r2SCAN+rVV10 predicts that Ba2MgBiSb (space group Cmc2_1, No. 36) (calculated at 600 K) has a lattice thermal conductivity of 0.80 W/(m K), an isotopically pure lattice thermal conductivity of 0.80 W/(m K), a lattice thermal conductivity in 100 nm grains of 0.64 W/(m K), a lattice thermal diffusivity of 0.75 mm²/s, an isochoric heat capacity of 1.06 MJ/(m³ K) and a heat capacity weighted anharmonic linewidth percent of frequency of 4.0.